* WMoO6 (space group Pmm2): DFT-PBEsol total energy with respect to the Pmma configuration with 67% unlike-atom pairs -2.406 meV per atom